Calculated properties

* beta-quartz silica, -2% equibiaxial strain in (0001): GLLB-SC (remark: doubtful) harmonic mean of the directional hole effective masses 2.566 m₀
* C₄HfSi₃ (P3m1, No. 156): r2SCAN harmonic mean of the directional hole effective masses 0.412 m₀
* ordered Rb₀.₅Li₀.₅SnCl₃ (P4/mmm, No. 123), under an applied pressure of 3 GPa: RPBE harmonic mean of the directional hole effective masses 0.101 m₀
* GaIn₂P₃ (P3m1, No. 156): WC harmonic mean of the directional hole effective masses 0.131 m₀
* ordered Cd₀.₅Zn₀.₅S₀.₇₅Se₀.₂₅ (P3m1, No. 156), +3.6% uniaxial deformation along [11̄00], cell otherwise fixed: PBE+D3 harmonic mean of the directional hole effective masses 0.366 m₀
* GeHfO₄ (P312, No. 149): LAK (remark: doubtful) harmonic mean of the directional hole effective masses 2.856 m₀
* ZrTiO4 (Pc), on the lattice of HfZrO4: PBE (remark: doubtful) harmonic mean of the directional hole effective masses 2.481 m₀
* ordered PbS₀.₂₅Se₀.₂₅Te₀.₅ (Pmm2, No. 25), -1.6% equibiaxial strain in (001): PBE (remark: doubtful) harmonic mean of the directional hole effective masses 0.121 m₀
* zinc-blende gallium phosphide (F4̄3m, No. 216), +1.2% equibiaxial strain in (001): GLLB-SC harmonic mean of the directional hole effective masses 0.222 m₀; vs experiment: unstrained GaP (F-43m): hole mass = 0.67 m_e (300 K)
* titanium dioxide(B): r2SCAN (remark: doubtful) harmonic mean of the directional hole effective masses 3.808 m₀; vs experiment: TiO2 (anatase, I41/amd): hole mass = 0.8 m_e
* CdPTe₃ (C2/m, No. 12), -1.5% equibiaxial strain in (001): PBE+D3(BJ) (remark: doubtful: the gap is so narrow that the bands may be inverted) harmonic mean of the directional hole effective masses 0.382 m₀
* ordered K₀.₅Na₀.₅HTe (Pm, No. 6), +2.4% axial strain in the [010] direction: PBE+D3 harmonic mean of the directional hole effective masses 0.646 m₀
* ordered Cd₀.₇₅Zn₀.₂₅Te₀.₅Se₀.₅ (Pm, No. 6), -0.75% equibiaxial strain in (001): PBEsol harmonic mean of the directional hole effective masses 0.157 m₀, energy difference ΔE with respect to the unstrained lattice 0.856 meV per atom, mean in-plane normal stress in the tension-positive convention -0.557 GPa
* Hf₂O₈SiZr (Cmmm, No. 65): LAK harmonic mean of the directional hole effective masses 2.289 m₀
* O₆Pb₂SnTi (P4mm, No. 99): PBEsol harmonic mean of the directional hole effective masses 0.588 m₀
* Mg3Cd3S4Se2 (Cm), +3.38% shear strain between [010] and [001]: AM05 harmonic mean of the directional hole effective masses 0.495 m₀
* C₂HfSi (P6₃mc, No. 186): RPBE harmonic mean of the directional hole effective masses 0.425 m₀
* Rh2O3 (R-3c), +2% biaxial strain in the (0001) plane: r2SCAN+D3(BJ) harmonic mean of the directional hole effective masses 2.184 m₀, energy difference ΔE with respect to the unstrained lattice 8.677 meV per atom, mean in-plane normal stress in the tension-positive convention 6.681 GPa
* NaLaPb2O6 (I-42m): r2SCAN harmonic mean of the directional hole effective masses 0.744 m₀
* ordered WS₁.₅Te₀.₅ (P3̄m1, No. 164), P3m1 atomic arrangement with 5% mixed pairs: LDA (remark: doubtful: the gap is so narrow that the bands may be inverted) harmonic mean of the directional hole effective masses 0.729 m₀
* ordered Mg₀.₅Hg₀.₅Se₀.₅Te₀.₅ (R3m, No. 160): LDA harmonic mean of the directional hole effective masses 0.100 m₀
* CsSr2AsCl2 (P-6m2): r2SCAN harmonic mean of the directional hole effective masses 0.898 m₀
* AlN₄Sc₂Y (Cm, No. 8): r2SCAN+rVV10 harmonic mean of the directional hole effective masses 0.503 m₀
* aluminum nitride (Fm3̄m, No. 225): PW91 harmonic mean of the directional hole effective masses 0.578 m₀
* gallium oxide (R3̄c, No. 167), at the lattice parameters of Sc₂O₃: PBE harmonic mean of the directional hole effective masses 1.593 m₀
* Li2VNbO6 (Fm-3m): WC (remark: doubtful) harmonic mean of the directional hole effective masses 1.572 m₀
* BaO₆SnTi₂ (Pmm2, No. 25): r2SCAN harmonic mean of the directional hole effective masses 1.417 m₀
* SnSiO3 (P2/c): PBE harmonic mean of the directional hole effective masses 1.286 m₀
* MoSSe, 2D sheet: PBEsol harmonic mean of the directional hole effective masses 0.660 m₀
* Ga₃InN₆Sc₂ (Pm, No. 6), -1% equibiaxial strain in (001): PBEsol harmonic mean of the directional hole effective masses 0.837 m₀, energy difference ΔE with respect to the unstrained lattice 3.378 meV per atom, mean in-plane normal stress in the tension-positive convention -4.979 GPa
* Ca₂Cl₆Pb (P3̄m1, No. 164): PBEsol harmonic mean of the directional hole effective masses 1.288 m₀
* As₃PS₁₂Zr₂ (Pm, No. 6), sheared by +1.5% between the [001] and [010] axes: LDA (remark: doubtful) harmonic mean of the directional hole effective masses 0.821 m₀